Computed values

Q: What does DFT (r2SCAN) give for Hf0.5Zr0.5O2:Ga (12.5 cat%) in the monoclinic P21/c phase with compensating V_O on 3.12% of sites (lattice-matched to the polar phase's (111) plane under +2% biaxial strain, own minimum-energy orientation, cation disorder from a single Hf14Zr14Ga4O62 SQS) (remark: not checked against measurements; the polar phase is strongly distorted)?
A: The energy relative to the polar o-phase (Pca2_1) film is 2.3 meV per formula unit.

Task: estimate the CCSD(T)//ωB97X-D3(BJ) result for gaseous FeBr(CO)3 (name: bromotricarbonyliron) (remark: not checked against measurements; a ground state's spin is unsure).
Answer: vertical ionization potential 8.58 eV and EA_v 1.53 eV